DFT results

Within HSE06, orthorhombic In₆Al₆SbAs₁₁ (P222₁, No. 17) is found to have a calculated min. direct gap of 1.36 eV and a calculated band gap in the presence of spin-orbit coupling of 1.21 eV.

Within HSE06, monoclinic Zn₂Ge₂AsP₃ (C2, No. 5) is found to have a calculated min. direct gap of 1.94 eV and a calculated band gap in the presence of spin-orbit coupling of 1.76 eV.

triclinic Ca₄HfN₄ (P1̄, No. 2) was studied in HSE06, where its calculated min. direct gap equals 2.28 eV and its calculated band gap in the presence of spin-orbit coupling equals 2.14 eV.

Mg10Ni5Sc4O21 (C2/m) was studied in HSE06, where its calculated min. direct gap equals 4.98 eV, its ρ equals 4.38 g/cm3 and its energy relative to the most stable decomposition products equals 48 meV atom⁻¹.

monoclinic SiSe (C2/m, No. 12) was studied in HSE06, where its calculated min. direct gap equals 1.43 eV and its calculated band gap in the presence of spin-orbit coupling equals 1.43 eV.

Within HSE06, orthorhombic SrCaFe₂O₅ (P2₁2₁2₁, No. 19) is found to have a calculated min. direct gap of 3.32 eV.

orthorhombic KTaB₂O₆ (Cmc2₁, No. 36) was studied in PBEsol, where its calculated min. direct gap equals 4.71 eV.

RbPuCl6 (P-31c) was studied in r²SCAN+U, where its calculated min. direct gap equals 1.53 eV.

Within HSE06, cubic Pb₃SnTe₄ (Pm3̄m, No. 221) is found to have a calculated min. direct gap of 0.36 eV and a calculated band gap in the presence of spin-orbit coupling of 0.00 eV.

Within HSE06, orthorhombic MgCrO₄ (Pnma, No. 62) is found to have a calculated min. direct gap of 4.09 eV.

CaLaAl3O7 (P21) was studied in r2SCAN, where its calculated min. direct gap equals 5.18 eV.

monoclinic MgSc₈(SH)₆Se₂S₈ (C2, No. 5) was studied in HSE06, where its calculated min. direct gap equals 2.77 eV and its calculated band gap in the presence of spin-orbit coupling equals 2.71 eV.